DFT results

| crystal | system | method | remark | result |
|---|---|---|---|---|
| A-lanthanum oxide | vanadium atom occupying a lanthanum lattice site | DD-RSH-CAM | less sure for a partly filled d or f shell; r2SCAN misplaces the host's 4f levels; a charge may not be stable; the host's gap may be too wide; this method missed its lab check | (2-/-) double acceptor level above the valence band 5.63 eV; (2-/-) double acceptor level below the conduction band 0.65 eV; (3-/2-) triple acceptor level above the valence band 5.78 eV; (3-/2-) triple acceptor level below the conduction band 0.50 eV; (4-/3-) transition level above the valence band 6.02 eV; (4-/3-) transition level below the conduction band 0.26 eV |
| amorphous GaZnO_x (Ga/Zn = 5/1) | O atom (bonded to 3 Ga at 1.84 to 2.05 Å), melt-quench model no. 1, without defects | LAK on r2SCAN geometries | such values missed their lab check; a learned potential made the glass | ¹⁷O quadrupolar coupling constant C_Q 6.31 MHz |